First-principles data

ωB97M-V/SMD//B3LYP-D4 run on oxidation of the Ge–Si bond in Ge(SiH3)2(OH)-SiH3 (a cluster model of SiGe) by aqueous H2O2 in the presence of NH3, 3 further explicit waters, etchant at 1 mol/L, its parts already together, multistep oxidation (remark: this method missed its lab check; the change with temperature is unreliable; ωB97M-V's barriers for Ge and SiGe are far above those from measured etch rates) finished: Gibbs energy of activation at 80 °C taken as the largest increase from the reactants or any preceding minimum = 67.2 kJ/mol, log10 k (Eyring, per bond, k in s⁻¹, 80 °C, 1 M preassociated etchant) = 2.9
ωB97X-D3(BJ) run on reactant complex of the oxygen-transfer reaction Pt(CH3)2(CO) + N2O → PtO(CH3)2(CO) + N2 in the gas phase, singlet finished: ΔS(298 K, 1 bar) relative to separated reactants = -144.8 J/(mol K), total Hirshfeld charge of the reactant 1 fragment = -0.11 e